Calculated properties

In the lab, bulk TiO2 (anatase, I41/amd) shows a smallest direct gap of 3.5 eV. LDA predicts that the (001) surface of TiO2(B) [C2/m] (6.3 Å film) has a theoretical direct band gap of 2.796 eV.
PBEsol gives a (111) film of Nb3Sn (about 7 Å thick) a density of states N(E) averaged over approximately E$_{F}$ ± 0.2 eV of 1.301 states/eV per atom.
PBE predicts that IrNiSi2 [Pmc21] has a lowest zone-center optical phonon frequency (negative if imaginary) of 115.5 1/cm.
MEAM (force field) predicts that the (100) surface of NiCu5 [C2/m] (8.2 Å film) has an E$_{surf}$ of 1.21 J/m^2.
MACE-MPA-0 (machine-learned potential) gives SiCO$_{4}$ [Cc] an atomic volume of 11.1 Å³/atom.
PBE0@PBE gives SrZnPF(100) surface [P4/nmm] (4.0 Å thick layer) a theoretical band gap of 2.81 eV.
r2SCAN+rVV10 gives MgSn2Ge3O6 [Pmm2] (remark: doubtful: the cell and its end members may not have kept one structure) an alloy formation enthalpy from the Pmm2 parent compounds MgSn$_{5}$O$_{6}$ and MgGe$_{5}$O$_{6}$ of 24.72 meV per atom.
r2SCAN predicts that SnGeSiN$_{4}$ [Imma] has an a-axis lattice constant of 5.878 Å, a b of 5.931 Å and a c lattice constant of 8.359 Å.
MEAM (force field) predicts that FeCo$_{2}$Ni(110) surface [P4/mmm] (3.5 Å thick layer) has an E$_{surf}$ of 2.13 J/m^2.
revTPSS predicts that O substituting for N in In3NAs2 [P3m1] (1 in 4) (remark: doubtful: it includes the strain energy of another functional's geometry) has a substitutional energy of -3.04 eV.
WC predicts that the neutral V$_{Ca}$ defect in rock salt calcium telluride (supercell of 32 atoms, under tellurium-rich conditions) (remark: doubtful: it includes the strain energy of another functional's geometry) has an energy of formation of 2.19 eV.
PBE gives FePt$_{2}$Hg(110) surface [P4/mmm] (8.1 Å thick layer) (remark: doubtful: differences from other cells or methods may come from unequal k-meshes, smearings or other settings) a largest atomic spin magnetic moment of 3.173 μ_B.
r2SCAN gives sodium tellurite(100) surface [Pma2] (5.3 Å thick layer) a mean distance to the closest neighbouring atom of 2.077 Å and a film thickness measured between the outermost atomic centers of 3.022 Å.
When SiO2 (phase not stated) is measured, the mean surface energy is 0.287 J/m². SevenNet-0 (machine-learned potential) gives the (110) surface of orthorhombic tridymite (silica) [C222$_{1}$] (13.2 Å thick layer) an E$_{surf}$ of 1.69 J/m^2.
LDA predicts that a 2D sheet of alpha-tin monoselenide [Pnma] (thickness 1 layer) has a cleavage energy E$_{cl}$ of 0.43 J/m^2.
LDA predicts that a (100) film of NiPt (about 9 Å thick ({111} on the underlying cubic axes), with Ru for the outermost Pt) has a density of states N(E) averaged over approximately E$_{F}$ ± 0.2 eV of 1.985 states/eV per atom, a spin polarization near the Fermi level of -10.13 % and a largest atomic spin magnetic moment of 0.600 μ_B.